Relaxed structures from a DFT study of a C vacancy near the interface of nitrided SiO2 on the polar faces of 4H-SiC

They can include metastable forms and reference structures, such as a clean host or a free molecule. Learned potentials proposed many of the starting structures, and made any amorphous part.

A periodic cell (C82H3N13O62Si122, charge -2), relaxed in HSE06:
282
Lattice="11.0972 0 0 -0.4268 11.089 0 -0.4669 -0.38 26.8402" pbc="T T T"
C 8.027 0.694 0.579
C 2.064 2.065 0.736
C 0.262 7.956 0.711
C 10.176 2.948 0.833
C 3.408 7.311 0.773
C 1.276 5.084 0.907
N 8.362 8.761 0.9
N 5.402 9.718 0.905
N 10.564 10.97 0.933
N 5.028 1.432 0.963
N 7.201 3.535 0.959
N 4.249 4.322 0.998
N 9.303 5.832 1.016
N 2.473 10.274 0.981
Si 6.117 4.93 1.177
Si 9.76 1.142 1.332
Si 10.025 9.258 1.299
Si 7.128 9.985 1.275
Si 1.591 0.33 1.393
Si 6.72 1.908 1.372
Si 3.809 2.666 1.379
Si 0.807 3.355 1.442
Si 8.803 4.177 1.446
Si 7.781 6.915 1.448
Si 5.216 7.977 1.361
Si 2.06 8.56 1.364
Si 4.151 10.83 1.406
Si 3.034 5.526 1.455
Si -0.139 6.262 1.484
C 9.697 1.151 3.24
C 10.129 9.252 3.227
C 7.138 10.049 3.22
C 1.588 0.4 3.283
C 6.724 1.878 3.267
C 3.72 2.621 3.282
C 0.764 3.356 3.317
C 8.846 4.109 3.323
C 5.867 4.873 3.253
C 2.901 5.591 3.329
C -0.107 6.311 3.344
C 7.972 7.078 3.334
C 4.982 7.836 3.292
C 2.003 8.524 3.262
C 4.143 10.772 3.296
Si 6.287 0.166 3.892
Si 3.297 0.906 3.908
Si 0.31 1.629 3.895
Si 8.418 2.379 3.892
Si 5.441 3.152 3.861
Si 2.472 3.861 3.922
Si 10.555 4.585 3.926
Si 7.544 5.351 3.904
Si 4.615 6.092 3.893
Si 1.606 6.808 3.915
Si 9.678 7.551 3.897
Si 6.702 8.316 3.88
Si 3.712 9.039 3.899
Si 0.723 9.753 3.879
Si 8.843 10.499 3.852
C 6.281 0.159 5.804
C 3.293 0.901 5.81
C 0.306 1.629 5.795
C 8.42 2.369 5.797
C 5.44 3.119 5.785
C 2.454 3.858 5.816
C 10.557 4.588 5.817
C 7.562 5.338 5.814
C 4.592 6.086 5.807
C 1.596 6.814 5.817
C 9.693 7.555 5.804
C 6.701 8.308 5.805
C 3.706 9.038 5.814
C 0.728 9.757 5.789
C 8.843 10.499 5.771
Si 1.586 0.39 6.397
Si 9.694 1.129 6.39
Si 6.71 1.885 6.406
Si 3.74 2.627 6.403
Si 0.744 3.358 6.407
Si 8.836 4.106 6.398
Si 5.859 4.845 6.41
Si 2.89 5.588 6.409
Si -0.122 6.326 6.404
Si 7.981 7.065 6.409
Si 4.998 7.807 6.416
Si 2.01 8.536 6.427
Si 10.119 9.273 6.407
Si 7.133 10.018 6.409
Si 4.144 10.755 6.42
C 1.587 0.382 8.288
C 9.693 1.122 8.281
C 6.71 1.883 8.312
C 3.739 2.625 8.297
C 0.741 3.355 8.302
C 8.832 4.106 8.286
C 5.851 4.84 8.318
C 2.883 5.582 8.303
C -0.13 6.327 8.295
C 7.985 7.061 8.321
C 4.994 7.797 8.323
C 2.005 8.529 8.336
C 10.121 9.277 8.314
C 7.131 10.015 8.315
C 4.143 10.749 8.327
Si -0.115 -0.089 8.928
Si 7.989 0.649 8.928
Si 5.002 1.388 8.935
Si 2.04 2.097 8.88
Si 10.095 2.856 8.86
Si 7.134 3.613 8.928
Si 4.149 4.347 8.942
Si 1.168 5.116 8.884
Si 9.27 5.822 8.926
Si 6.275 6.564 8.938
Si 0.293 8.038 8.948
Si 8.414 8.788 8.934
Si 5.423 9.513 8.943
Si 3.291 7.298 8.954
Si 2.432 10.253 8.951
C 2.047 2.082 10.748
C 10.086 2.851 10.717
C -0.109 -0.082 10.842
C 7.989 0.65 10.833
C 4.994 1.383 10.838
C 7.139 3.614 10.833
C 1.167 5.125 10.754
C 9.273 5.815 10.838
C 6.276 6.56 10.844
C 8.416 8.794 10.836
C 4.148 4.345 10.86
C 3.28 7.286 10.87
C 0.278 8.032 10.866
C 5.415 9.498 10.851
C 2.422 10.243 10.87
Si 0.733 3.35 11.135
Si 9.709 1.159 11.429
Si 6.701 1.889 11.432
Si 8.866 4.078 11.432
Si 7.991 7.062 11.43
Si 7.121 10.014 11.444
Si 1.589 0.409 11.493
Si 3.705 2.616 11.453
Si 5.866 4.837 11.472
Si 2.845 5.556 11.486
Si -0.122 6.291 11.483
Si 4.986 7.765 11.489
Si 1.984 8.509 11.483
Si 10.117 9.295 11.47
Si 4.14 10.74 11.453
C 0.732 3.342 12.863
C 9.726 1.184 13.334
C 6.683 1.896 13.306
C 7.997 7.071 13.3
C 7.11 10.021 13.334
C 4.134 10.721 13.347
C 3.686 2.625 13.367
C 8.901 4.061 13.36
C 5.904 4.842 13.395
C 2.822 5.513 13.432
C -0.133 6.264 13.446
C 4.966 7.731 13.42
C 1.963 8.494 13.376
C 10.11 9.324 13.386
C 1.587 0.429 13.489
Si 6.254 0.17 13.928
Si 0.357 1.853 13.884
Si 8.405 2.367 13.922
Si 2.209 3.747 13.877
Si -0.375 4.393 13.89
Si 7.662 5.345 13.918
Si 3.68 8.992 13.926
Si 8.802 10.566 13.935
Si 3.331 0.899 13.987
Si 5.42 3.137 13.98
Si 9.673 7.595 13.956
Si 6.698 8.277 13.962
Si 4.551 5.969 14.056
Si 1.56 6.74 14.081
Si 0.715 9.755 14.063
C 0.733 3.311 15.176
H 6.715 8.278 15.443
O 7.947 5.474 15.536
O 3.633 0.974 15.612
O 8.383 2.192 15.565
O 3.478 8.945 15.552
O 8.55 10.743 15.574
N 6.298 0.412 15.673
N 5.375 3.102 15.745
O 4.551 5.67 15.701
N 9.495 7.795 15.674
N 0.73 9.436 15.813
N 1.617 6.801 15.867
Si 7.916 0.753 16.18
Si 5.052 1.462 16.265
H 0.717 3.282 16.264
Si 2.12 8.441 16.281
Si 8.976 6.339 16.432
Si 5.013 4.485 16.732
O 10.343 5.46 16.7
Si -0.624 8.793 16.698
Si 0.592 6.27 17.184
O 6.123 5.156 17.72
O 0.01 7.694 17.723
O 7.905 0.842 17.762
O 3.924 3.908 17.832
O 8.207 6.77 17.759
O 2.571 8.425 17.811
O 9.799 9.72 17.839
O 4.884 1.484 17.875
Si 6.873 6.326 18.544
O 1.116 5.666 18.619
Si 3.989 2.55 18.73
O 5.937 7.637 18.719
O 0.245 0.686 18.882
O 2.498 1.975 18.95
Si 10.002 10.478 19.25
Si 7.598 0.344 19.257
Si 2.435 8.853 19.345
O 6.005 10.301 19.29
O 2.037 10.418 19.349
Si 1.705 0.741 19.587
Si 5.507 8.814 19.75
O 8.54 10.794 19.781
O 7.439 5.785 19.948
Si 0.65 6.377 20.05
O 3.913 8.767 19.977
O 7.376 1.681 20.122
O 1.382 7.85 20.067
O 4.65 2.702 20.177
O 10.113 6.164 20.179
O -0.383 9.837 20.593
Si 8.775 5.448 20.804
O 8.874 3.814 20.859
O 1.448 0.855 21.19
O 6.181 8.447 21.153
Si 7.864 2.635 21.35
O 1.205 5.709 21.407
Si 5.086 2.503 21.719
O 6.486 3.311 21.897
Si 0.228 10.681 21.871
O 5.46 0.987 22.167
O 7.707 10.25 22.216
O 8.511 5.975 22.291
O 8.58 1.73 22.48
Si 6.622 9.11 22.547
O 3.836 2.933 22.614
O 10.548 0.076 22.8
O 1.279 9.898 22.819
Si 8.976 0.259 23.043
Si 1.294 5.739 23.025
O 5.375 9.772 23.312
O 1.7 4.236 23.417
O 7.235 7.968 23.444
O 2.422 6.775 23.523
Si 5.321 0.193 23.582
Si 7.711 6.452 23.605
O -0.073 6.138 23.768
O 3.758 0.164 23.893
Si 3.056 3.523 23.899
O 6.482 5.471 23.93
Si 2.083 10.288 24.194
O 4.063 4.584 24.509
O 8.619 -0.032 24.598
O 6.178 0.859 24.792
O 4.691 7.115 24.78
Si 3.105 7.416 24.844
O 8.689 6.526 24.861
O 2.682 8.965 24.865
O 2.591 2.433 24.981
Si 5.237 5.576 24.963
O 1.549 0.039 25.174
O -0.055 2.068 25.236
Si 10.175 6.031 25.159
O 8.326 2.333 25.349
O 10.052 4.429 25.444
Si 7.632 0.852 25.567
Si 1.422 1.576 25.715
Si 9.774 2.884 25.863
O 2.619 6.704 26.21
O -0.23 7.135 26.152
O 5.628 5.201 26.44
H 0.85 4.702 26.657

A periodic cell (C82H3N13O62Si122, charge -2), relaxed in HSE06:
282
Lattice="11.0972 0 0 -0.4268 11.089 0 -0.4669 -0.38 26.8402" pbc="T T T"
C 7.994 0.702 0.581
C 1.989 2.016 0.724
C 0.115 7.963 0.677
C 10.123 2.965 0.838
N 4.139 3.957 0.902
C 1.263 5.108 0.864
C 4.521 6.386 0.877
N 8.398 8.872 0.921
N 5.449 9.522 0.947
N 10.546 10.982 0.938
N 5.031 1.262 0.965
N 7.086 3.55 1.005
Si 5.666 4.858 0.97
N 9.145 5.867 1.043
N 2.446 10.298 0.956
Si 1.92 8.613 1.096
Si 9.733 1.153 1.337
Si 10.036 9.315 1.331
Si 7.112 10.033 1.304
Si 1.565 0.331 1.395
Si 6.681 1.902 1.385
Si 3.749 2.41 1.393
Si 0.784 3.362 1.426
Si 8.697 4.15 1.443
Si 3.149 5.368 1.387
Si 4.175 10.686 1.406
Si -0.204 6.257 1.465
Si 7.933 7.215 1.471
Si 5.441 7.747 1.469
C 2.067 8.433 3.088
C 9.704 1.131 3.24
C 5.896 4.826 3.212
C 10.159 9.23 3.236
C 7.167 10.032 3.241
C 1.601 0.358 3.278
C 6.725 1.831 3.273
C 3.728 2.528 3.291
C 0.769 3.32 3.3
C 8.844 4.083 3.317
C 2.927 5.49 3.291
C -0.098 6.272 3.316
C 5.102 7.797 3.341
C 4.162 10.697 3.289
C 8.029 7.074 3.355
Si 5.458 3.117 3.84
Si 4.645 6.036 3.839
Si 1.65 6.734 3.831
Si 3.76 8.963 3.846
Si 0.779 9.692 3.827
Si 6.297 0.126 3.903
Si 3.316 0.833 3.918
Si 0.323 1.594 3.889
Si 8.417 2.353 3.893
Si 2.488 3.795 3.91
Si 10.562 4.547 3.911
Si 7.547 5.323 3.892
Si 9.728 7.522 3.92
Si 8.872 10.486 3.868
Si 6.761 8.307 3.955
C 6.3 0.12 5.81
C 3.317 0.847 5.811
C 0.327 1.591 5.788
C 8.435 2.339 5.795
C 5.455 3.085 5.773
C 2.472 3.806 5.806
C 10.575 4.554 5.803
C 7.581 5.317 5.805
C 4.613 6.042 5.781
C 1.624 6.772 5.761
C 9.729 7.523 5.812
C 6.746 8.282 5.846
C 3.73 8.98 5.777
C 0.771 9.704 5.751
C 8.871 10.47 5.778
Si 1.609 0.345 6.383
Si 9.715 1.103 6.391
Si 6.722 1.854 6.402
Si 3.76 2.584 6.395
Si 0.764 3.321 6.399
Si 8.853 4.079 6.39
Si 5.875 4.812 6.396
Si 2.914 5.546 6.379
Si -0.086 6.289 6.389
Si 8.017 7.032 6.423
Si 5.022 7.759 6.4
Si 2.04 8.483 6.402
Si 10.156 9.241 6.399
Si 7.162 9.995 6.428
Si 4.163 10.701 6.411
C 1.605 0.346 8.277
C 9.712 1.096 8.28
C 6.727 1.855 8.308
C 3.758 2.59 8.29
C 0.758 3.325 8.294
C 8.851 4.08 8.279
C 5.871 4.811 8.308
C 2.901 5.551 8.283
C -0.102 6.295 8.283
C 8.012 7.031 8.326
C 5.015 7.764 8.313
C 2.028 8.493 8.318
C 10.148 9.25 8.307
C 7.153 9.992 8.325
C 4.161 10.71 8.319
Si -0.095 -0.116 8.925
Si 8.007 0.626 8.931
Si 5.019 1.354 8.928
Si 2.058 2.065 8.871
Si 10.114 2.83 8.856
Si 7.151 3.586 8.922
Si 4.167 4.318 8.931
Si 1.192 5.085 8.876
Si 9.297 5.793 8.923
Si 6.295 6.534 8.932
Si 3.311 7.264 8.943
Si 0.317 8.008 8.941
Si 8.438 8.762 8.934
Si 5.442 9.481 8.94
Si 2.45 10.217 8.943
C 2.063 2.058 10.741
C 10.103 2.829 10.712
C 1.185 5.101 10.748
C -0.092 -0.104 10.839
C 8.005 0.631 10.834
C 5.009 1.357 10.833
C 7.156 3.592 10.827
C 9.294 5.793 10.835
C 6.293 6.539 10.839
C 8.434 8.774 10.835
C 5.431 9.476 10.849
C 4.164 4.323 10.855
C 3.296 7.262 10.863
C 0.296 8.009 10.861
C 2.438 10.217 10.866
Si 0.751 3.327 11.13
Si 9.726 1.139 11.427
Si 6.715 1.869 11.431
Si 3.721 2.594 11.448
Si 8.883 4.057 11.426
Si 8.009 7.041 11.426
Si 7.136 9.995 11.445
Si 1.606 0.387 11.489
Si 5.883 4.817 11.468
Si 2.86 5.535 11.485
Si -0.101 6.269 11.483
Si 5.002 7.744 11.484
Si 2 8.483 11.484
Si 10.134 9.275 11.468
Si 4.155 10.717 11.453
C 0.749 3.325 12.859
C 9.74 1.169 13.332
C 6.694 1.883 13.306
C 8.013 7.056 13.297
C 7.118 10.008 13.337
C 3.7 2.61 13.364
C 8.916 4.046 13.351
C 5.921 4.83 13.391
C 2.834 5.5 13.438
C -0.116 6.247 13.45
C 4.979 7.719 13.413
C 1.975 8.475 13.38
C 10.121 9.312 13.384
C 4.144 10.706 13.35
C 1.603 0.414 13.485
Si 6.261 0.161 13.936
Si 0.37 1.837 13.881
Si 8.418 2.356 13.914
Si 2.223 3.731 13.877
Si -0.361 4.377 13.885
Si 7.683 5.33 13.918
Si 3.69 8.976 13.929
Si 8.809 10.555 13.938
Si 3.344 0.887 13.992
Si 5.433 3.128 13.981
Si 4.566 5.961 14.046
Si 9.689 7.581 13.953
Si 6.711 8.261 13.959
Si 1.572 6.724 14.108
Si 0.726 9.743 14.06
C 0.742 3.296 15.174
H 6.727 8.256 15.44
O 7.989 5.455 15.534
O 3.642 0.976 15.619
O 8.394 2.196 15.556
O 3.486 8.931 15.555
O 8.544 10.748 15.574
N 6.296 0.421 15.682
N 5.38 3.114 15.748
O 4.566 5.687 15.69
N 9.518 7.785 15.668
N 0.736 9.44 15.81
N 1.619 6.8 15.907
Si 7.916 0.766 16.182
Si 5.053 1.478 16.282
H 0.724 3.271 16.262
Si 2.124 8.449 16.293
Si 8.997 6.338 16.439
Si 5.023 4.508 16.726
Si -0.625 8.805 16.691
O 10.36 5.47 16.763
Si 0.595 6.298 17.256
O 6.126 5.195 17.709
O 8.204 6.81 17.736
O 0.005 7.735 17.745
O 7.887 0.894 17.76
O 3.923 3.954 17.823
O 2.562 8.48 17.825
O 9.766 9.744 17.807
O 4.88 1.534 17.896
Si 6.872 6.374 18.526
Si 3.98 2.61 18.742
O 1.084 5.736 18.729
O 5.944 7.694 18.7
O 0.258 0.707 18.803
O 2.484 2.04 18.937
Si 9.992 10.526 19.201
Si 7.594 0.418 19.268
O 6.015 10.36 19.314
Si 2.441 8.924 19.358
O 2.065 10.494 19.366
Si 1.691 0.799 19.559
Si 5.518 8.861 19.746
O 8.979 -0.207 19.764
O 7.44 5.834 19.922
O 3.925 8.819 19.973
O 7.38 1.765 20.125
O 1.376 7.95 20.092
O 4.596 2.806 20.206
Si 0.637 6.484 20.157
O 10.1 6.267 20.319
O -0.402 9.886 20.545
O 8.879 3.906 20.906
Si 8.726 5.537 20.862
O 1.372 0.936 21.15
O 6.19 8.471 21.147
Si 7.851 2.726 21.359
O 1.226 5.923 21.555
Si 5.062 2.662 21.751
Si 0.175 10.744 21.825
O 6.483 3.441 21.878
O 5.447 1.146 22.182
O 7.619 10.366 22.174
O 8.292 6.05 22.315
O 8.545 1.819 22.503
Si 6.564 9.203 22.527
O 3.868 3.151 22.695
O 10.487 0.114 22.759
O 1.239 9.968 22.758
Si 8.922 0.328 23.024
Si 1.169 5.823 23.178
O 5.27 9.864 23.214
Si 5.252 0.286 23.545
O 1.638 4.312 23.466
O 7.202 8.129 23.496
Si 7.479 6.55 23.619
O -0.313 6.107 23.743
O 3.676 0.329 23.789
O 6.121 5.752 23.891
Si 2.999 3.623 23.981
O 2.134 6.82 23.985
Si 2.045 10.404 24.115
O 8.568 0 24.576
O 6.109 0.853 24.809
O 3.907 4.647 24.777
O 2.748 9.156 24.785
O 8.445 6.462 24.891
O 2.504 2.458 24.967
O 1.466 0.079 25.111
Si 9.956 6.032 25.145
O -0.129 2.104 25.241
Si 5.088 5.668 25.181
O 4.425 7.171 25.162
Si 2.875 7.612 25.193
O 8.246 2.34 25.366
O 9.926 4.447 25.498
Si 7.57 0.855 25.561
Si 1.35 1.592 25.698
Si 9.691 2.892 25.872
O -0.453 7.153 26.125
O 5.981 5.011 26.352
H 0.801 4.707 26.612
O 2.181 7.518 26.657
